Calculated properties

Ba0.5Ca0.5Hf0.25Sn0.75O3/KNbO3 interface (substrate: KTa0.5Nb0.5O3(001))
functional: a dielectric-dependent hybrid with spin–orbit coupling
valence band offset of the first layer with respect to the second layer: -0.614 eV
computed E_g(first layer): 5.25 eV
computed E_g(second layer): 2.90 eV

InAlAs (In fraction 0.625)/HgCdS (Hg fraction 0.3125) interface (substrate: InP(110))
functional: HSE06 with spin–orbit coupling
valence band offset of the first layer with respect to the second layer: 0.925 eV
computed E_g(first layer): 1.16 eV
computed E_g(second layer): 1.47 eV

LaAl0.5Lu0.5O3/PbZrO3 interface (substrate: NdScO3(001))
functional: a dielectric-dependent hybrid with spin–orbit coupling
valence band offset of the first layer with respect to the second layer: -0.788 eV
computed E_g(first layer): 6.44 eV
computed E_g(second layer): 3.32 eV

β-Ga2O3/β-Al0.75In0.25GaO3 interface (substrate: β-Al0.75In0.25GaO3(010))
functional: a dielectric-dependent hybrid with spin–orbit coupling
remark: this method failed a lab check: barrier for holes
valence band offset of the first layer with respect to the second layer: -0.0204 eV

InGaN (In fraction 0.25)/AlGaN (Al fraction 0.125) interface (substrate: Cd0.0625Zn0.9375O(0001))
functional: HSE06 with spin–orbit coupling
remark: this method failed a lab check: barrier for holes
valence band offset of the first layer with respect to the second layer: 0.188 eV

β-Al0.75In0.25GaO3/β-(Al0.375Ga0.625)2O3 interface (substrate: β-Al0.75In0.25GaO3(010))
functional: a dielectric-dependent hybrid with spin–orbit coupling
remark: this method failed a lab check: barrier for holes
valence band offset of the first layer with respect to the second layer: -0.00777 eV

β-Ga2O3/β-AlIn0.25Ga0.75O3 on β-Ga2O3(−201)
functional: a dielectric-dependent hybrid with spin–orbit coupling
remark: this method failed a lab check: barrier for holes
valence band offset of the first layer with respect to the second layer: 0.0388 eV

Sr0.5Pb0.5TiO3/SrHfO3 interface (substrate: KTaO3(001))
functional: a dielectric-dependent hybrid with spin–orbit coupling
valence band offset of the first layer with respect to the second layer: 1.40 eV
computed E_g(first layer): 2.62 eV
computed E_g(second layer): 6.31 eV

La0.5Bi0.5Al0.75Sc0.25O3/LaAlO3 interface (substrate: La0.5Bi0.5Al0.75Sc0.25O3(001))
functional: a dielectric-dependent hybrid with spin–orbit coupling
valence band offset of the first layer with respect to the second layer: 0.293 eV
computed E_g(first layer): 3.94 eV
computed E_g(second layer): 5.49 eV

KNbO3/BaTiO3 on K0.5Na0.5TaO3(001)
functional: a dielectric-dependent hybrid with spin–orbit coupling
valence band offset of the first layer with respect to the second layer: -0.254 eV
computed E_g(first layer): 2.96 eV
computed E_g(second layer): 3.20 eV

Ge/InAlP (In fraction 0.3125) interface (substrate: Ge(110))
functional: HSE06 with spin–orbit coupling
valence band offset of the first layer with respect to the second layer: 1.43 eV
computed E_g(first layer): 0.716 eV
computed E_g(second layer): 2.17 eV

Ba0.5Sr0.5TiO3/KTaO3 on KTaO3(001)
functional: a dielectric-dependent hybrid with spin–orbit coupling
valence band offset of the first layer with respect to the second layer: 0.425 eV
computed E_g(first layer): 3.22 eV
computed E_g(second layer): 3.77 eV

BaTiO3/PbTiO3 interface (substrate: BaTiO3(001))
functional: a dielectric-dependent hybrid with spin–orbit coupling
valence band offset of the first layer with respect to the second layer: -0.905 eV
computed E_g(first layer): 3.19 eV
computed E_g(second layer): 2.36 eV

β-(Al0.25Ga0.75)2O3/β-AlGaO3 interface (substrate: β-(Al0.25Ga0.75)2O3(010))
functional: a dielectric-dependent hybrid with spin–orbit coupling
remark: this method failed a lab check: barrier for holes
valence band offset of the first layer with respect to the second layer: 0.0611 eV

Hg0.25Mg0.75S0.875Te0.125/GaAs0.3125P0.0625Sb0.625 on InP(110)
functional: HSE06 with spin–orbit coupling
valence band offset of the first layer with respect to the second layer: -1.62 eV
computed E_g(first layer): 2.18 eV
computed E_g(second layer): 0.682 eV

GeSn (Sn fraction 0.09375)/ZnCdSe (Zn fraction 0.8125) interface (substrate: Ge(110))
functional: HSE06 with spin–orbit coupling
valence band offset of the first layer with respect to the second layer: 1.64 eV
computed E_g(first layer): 0.364 eV
computed E_g(second layer): 2.07 eV

β-(Al0.375Ga0.625)2O3/β-AlGaO3 interface (substrate: β-Ga2O3(001))
functional: a dielectric-dependent hybrid with spin–orbit coupling
remark: this method failed a lab check: barrier for holes
valence band offset of the first layer with respect to the second layer: 0.0694 eV

Cd0.125Mg0.875S0.625Se0.375/InP interface (substrate: InP(110))
functional: HSE06 with spin–orbit coupling
valence band offset of the first layer with respect to the second layer: -1.36 eV
computed E_g(first layer): 3.33 eV
computed E_g(second layer): 1.38 eV

β-(In0.125Ga0.875)2O3/β-Al0.25In0.5Ga1.25O3 interface (substrate: β-Al0.25In0.5Ga1.25O3(010))
functional: a dielectric-dependent hybrid with spin–orbit coupling
remark: this method failed a lab check: barrier for holes
valence band offset of the first layer with respect to the second layer: -0.103 eV

β-Al1.5In0.25Ga0.25O3/β-Al0.75Ga1.25O3 on β-Al1.5In0.25Ga0.25O3(001)
functional: a dielectric-dependent hybrid with spin–orbit coupling
remark: this method failed a lab check: barrier for holes
valence band offset of the first layer with respect to the second layer: -0.186 eV

β-(In0.125Ga0.875)2O3/β-Al0.25In0.25Ga1.5O3 interface (substrate: β-Ga2O3(010))
functional: a dielectric-dependent hybrid with spin–orbit coupling
remark: this method failed a lab check: barrier for holes
valence band offset of the first layer with respect to the second layer: -0.0465 eV

InGaN (In fraction 0.125)/InAlN (In fraction 0.125) interface (substrate: GaN(0001))
functional: HSE06 with spin–orbit coupling
remark: this method failed a lab check: barrier for holes
valence band offset of the first layer with respect to the second layer: 0.605 eV

β-Ga2O3/β-AlGaO3 interface (substrate: β-AlGaO3(010))
functional: a dielectric-dependent hybrid with spin–orbit coupling
remark: this method failed a lab check: barrier for holes
valence band offset of the first layer with respect to the second layer: 0.0182 eV

LaGaO3/PbTiO3 on K0.5Ag0.5NbO3(001)
functional: a dielectric-dependent hybrid with spin–orbit coupling
valence band offset of the first layer with respect to the second layer: -1.12 eV
computed E_g(first layer): 5.56 eV
computed E_g(second layer): 2.42 eV

YSc0.25In0.75O3/PbTiO3 interface (substrate: Sr0.5Pb0.5TiO3(001))
functional: a dielectric-dependent hybrid with spin–orbit coupling
valence band offset of the first layer with respect to the second layer: -0.972 eV
computed E_g(first layer): 5.51 eV
computed E_g(second layer): 2.44 eV

KTaO3/AgTa0.5Nb0.5O3 interface (substrate: KTaO3(001))
functional: a dielectric-dependent hybrid with spin–orbit coupling
valence band offset of the first layer with respect to the second layer: -0.749 eV
computed E_g(first layer): 3.77 eV
computed E_g(second layer): 2.68 eV

SrSnO3/SrHfO3 interface (substrate: SrSnO3(001))
functional: a dielectric-dependent hybrid with spin–orbit coupling
valence band offset of the first layer with respect to the second layer: -0.148 eV
computed E_g(first layer): 4.28 eV
computed E_g(second layer): 6.39 eV

Hg0.25Zn0.125Cd0.625S/InP on InP(110)
functional: HSE06 with spin–orbit coupling
valence band offset of the first layer with respect to the second layer: -0.642 eV
computed E_g(first layer): 1.61 eV
computed E_g(second layer): 1.38 eV

SrSn0.25Ti0.75O3/YScO3 interface (substrate: SrTiO3(001))
functional: a dielectric-dependent hybrid with spin–orbit coupling
valence band offset of the first layer with respect to the second layer: 0.0215 eV
computed E_g(first layer): 3.81 eV
computed E_g(second layer): 6.84 eV

SrZrO3/PbZr0.75Ti0.25O3 on SrZrO3(001)
functional: a dielectric-dependent hybrid with spin–orbit coupling
valence band offset of the first layer with respect to the second layer: -1.34 eV
computed E_g(first layer): 5.93 eV
computed E_g(second layer): 3.23 eV

CaHf0.5Ge0.5O3/CaHf0.25Ge0.75O3 on LSAT(001)
functional: a dielectric-dependent hybrid with spin–orbit coupling
valence band offset of the first layer with respect to the second layer: -0.261 eV
computed E_g(first layer): 7.04 eV
computed E_g(second layer): 5.39 eV

Hg0.25Cd0.6875Mg0.0625Te/InSb interface (substrate: InSb(110))
functional: HSE06 with spin–orbit coupling
valence band offset of the first layer with respect to the second layer: -0.549 eV
computed E_g(first layer): 0.887 eV
computed E_g(second layer): 0.0771 eV